Calculated properties

| crystal | symmetry | theory | r2SCAN-calculated gap including spin-orbit effects [eV] |
|---|---|---|---|
| monoclinic Zr2CoRhAs2 | No. 6 | r2SCAN + spin-orbit coupling | 1.11 |